HP1-silicon(IV) sulfide | MACE-MPA-0+D3(BJ) (machine-learned potential) | formation energy: -0.76 eV per atom [lab value: SiS2 (Ibam): formation enthalpy -250.6 kJ/mol (298 K)]
Be2Cd2SeTe3 (Amm2) | PET-MAD-S 1.6 (machine-learned potential) | formation energy: -0.54 eV per atom
HfTi$_2$Pt$_4$As$_4$ (I$\bar{4}$2m, No. 121) | LDA (remark: doubtful: it includes the strain energy of another functional's geometry) | formation energy: -0.74 eV per atom
Si$_3$GeC$_4$ (P$\bar{4}$3m, No. 215) | PBEsol | formation energy: -0.11 eV per atom
Pt2Si2S3O3 (Cm) | rSCAN (remark: doubtful: it includes the strain energy of another functional's geometry) | formation energy: -1.20 eV per atom
Ti$_2$PtPd$_3$ (Pmm2, No. 25) | optB88-vdW (remark: doubtful: it relaxed to a cell whose proportions differ from the given one's by over 8%) | formation energy: -0.72 eV per atom
FrNa$_2$AsSe$_4$ (I$\bar{4}$2m, No. 121) | r²SCAN | formation energy: -0.87 eV per atom
Ga$_2$Al$_2$P$_3$Sb (Amm2, No. 38) | PBEsol | formation energy: -0.34 eV per atom
A15 vanadium-gallium | mBEEF | formation energy: -0.23 eV per atom
beta-SrHN | PBEsol | formation energy: -0.77 eV per atom
Ir$_5$Ru (P4/mmm, No. 123) | HSE06 (remark: doubtful: it includes the strain energy of another functional's geometry) | formation energy: 0.00 eV per atom
Ti$_2$Hg (I4/mmm, No. 139) | OFR2 | formation energy: -0.11 eV per atom
HfCu$_3$SeS$_3$ (R3m, No. 160) | r²SCAN | formation energy: -0.70 eV per atom
spinel magnesium indium selenide | HSE06 | formation energy: -0.85 eV per atom
CdZnSSe (Pm, No. 6) | PBEsol | formation energy: -0.65 eV per atom
Ti$_2$Ir (I4/mcm, No. 140) | HSE06 | formation energy: -0.69 eV per atom
V2CuC (R-3m) | PBEsol | formation energy: -0.28 eV per atom
ZrVCSi (P-3m1) | optB88-vdW | formation energy: -0.62 eV per atom
NaBa$_4$B$_3$N$_6$ (Im$\bar{3}$m, No. 229) | LAK | formation energy: -1.21 eV per atom
Zn$_2$Cd$_2$SeTe$_3$ (Amm2, No. 38) | WC (remark: doubtful: it includes the strain energy of another functional's geometry) | formation energy: -0.41 eV per atom
Na$_3$CuAgAuC$_6$ (Cm, No. 8) | r2SCAN+SOC | formation energy: 0.22 eV per atom
CaPdGa2Sn (I4mm) | PET-OMat-S (machine-learned potential) | formation energy: -0.55 eV per atom
Ti2CoN (Cmcm) | RPA@r2SCAN | formation energy: -0.93 eV per atom
Ba$_3$In$_2$O$_6$ (I4/mmm, No. 139) | PBEsol | formation energy: -2.23 eV per atom